Calculated properties

compound, space group, case, functional, remark, result
CsCl-type CoSi, Pm-3m, +1.6% uniaxial strain along [001], r2SCAN, "doubtful: the average over energy may be far from the value at the Fermi level itself, and can even change the other way", DOS within ~0.2 eV of EF 0.491 states/eV per atom
RbLiHgSe2, I-4m2, -, LDA, -, hole effective mass (harmonic mean over directions) 0.225 m_0; G_VRH 18.05 GPa; VRH Young's modulus 46.49 GPa; elastic modulus C11 69.83 GPa; elastic modulus C12 19.22 GPa
rhombohedral Nb₃CrN₄, No. 166, on the lattice of Hf3CrN4, SCAN+rVV10, doubtful, magnetic moment 0.3 μB per atom
rhombohedral V₂CrMn₃, No. 166, -, PET-OMat-S (machine-learned potential), -, atomic volume 12 Å³ per atom
CaN6, Fddd, -2.4% biaxial strain in the (100) plane, SevenNet-0 (machine-learned potential), -, strain-induced change in total energy 3.253 meV per atom; half-trace of the in-plane stress tensor (compression negative) -1.575 GPa
rhombohedral Ag₃TaSSe₃, No. 160, -, DD-RSH-CAM, -, calculated bandgap energy 3.2 eV
trigonal RuIrCo, No. 156, at 4 GPa, LAK, -, DOS within ~0.2 eV of EF 0.787 states/eV per atom; spin polarisation in the vicinity of the Fermi level -3.63 %; largest local spin magnetic moment μ_spin 2.203 μB
tetragonal Zr₂CoIn₈, No. 123, -, PBEsol, -, DOS within ~0.4 eV of EF 0.455 states/eV per atom
tetragonal Ba₃InO₄F, No. 140, -, r2SCAN, -, formation energy -2.8 eV per atom
Ru3Ni2Al5, P2/m, -, v2-sregTM, -, DOS within ~0.2 eV of EF 0.209 states/eV per atom
rhombohedral Y₆RuO₁₂, No. 148, -, optPBE-vdW, -, DOS within ~0.4 eV of EF 0.265 states/eV per atom; spin polarisation in the vicinity of the Fermi level 74.23 %; largest local spin magnetic moment μ_spin 1.344 μB
orthorhombic Na₃PS₄, No. 31, on the lattice of Na3PSe4, PBEsol, -, electron band mass 0.42 m_0
Hg4Se3Te, R3m, +2% biaxial strain in the (0001) plane, OFR2, -, strain-induced change in total energy 5.689 meV per atom; half-trace of the in-plane stress tensor (compression negative) 1.497 GPa
monoclinic Au₄AgSn, No. 12, -, LDA, -, DOS within ~0.2 eV of EF 0.248 states/eV per atom
tetragonal Au₃BiTe₄, No. 139, -, PET-MAD-S 1.6 (machine-learned potential), -, G_VRH 25.59 GPa; VRH Young's modulus 67.54 GPa; elastic modulus C11 111.9 GPa; elastic modulus C12 33.33 GPa; elastic modulus C13 34.16 GPa; elastic modulus C33 135.9 GPa
tetragonal Sr₂Pt₄AgSb₃, No. 115, -3% uniaxial strain along [001], PBEsol, -, "strain-induced change in total energy 3.313 meV per atom; uniaxial stress (+ tensile, − compressive) -1.738 GPa"
rhombohedral BaIrCu₂, No. 166, -, HISS, -, calculated bandgap energy 0.0 eV
Rb2ZnSnTe4, I-42m, -, PBEsol, -, atomic volume 34 Å³ per atom
trigonal Pd₂AuCuSn₄, No. 149, -, r2SCAN, -, formation energy -0.3 eV per atom
tetragonal MnNi₆Zn, No. 123, -, N12, -, "DOS within ~0.2 eV of EF 1.097 states/eV per atom; spin polarisation in the vicinity of the Fermi level -17.70 %; largest local spin magnetic moment μ_spin 2.953 μB; magnetocrystalline anisotropy energy (MAE, easy axis positive) 0.017 meV per atom; K_MCA (> 0 for an easy axis) 0.259 MJ/m³; orbital moment of the most magnetic element 0.015 μB"
monoclinic Pd₃Cu₇, No. 12, -2.4% uniaxial strain along [001], HSE06, -, atomic volume 13 Å³ per atom
triclinic Al₂SbAsS₆Se₂, No. 1, -, HSE06, -, calculated bandgap energy 2.7 eV
trigonal Co₃Pd₂Pt₃, No. 156, -, EAM (force field), -, elastic modulus C44 49.41 GPa; Poisson's ratio νH in the Hill approximation 0.377; longitudinal sound velocity vl (polycrystalline) 4.442 km s⁻¹; polycrystalline transverse sound velocity 1.974 km s⁻¹; elastic-constant Debye temperature TD 279.4 K
orthorhombic Ir₃Ni₃Cd₂, No. 47, -, MACE-MPA-0 (machine-learned potential), -, K0 173 GPa